Compound, System, Theory, Remark, ²⁹Si principal hyperfine coupling constant (smallest in magnitude) [MHz], Middle principal silicon-29 HFC value by magnitude [MHz], ²⁹Si HF tensor principal value Aii (largest in magnitude) [MHz]
diamond cubic Si, "H_i-Pt_Si pair, charge 0, spin 1/2, about Cs symmetry, nucleus: Si with 4 Si at 2.33 to 2.36 Å, 3.91 Å from the atom with the most spin, mean of 2 alike", HSE06 hybrid DFT, the isotropic part lacks core polarization, -9.00, -10.2, -21.8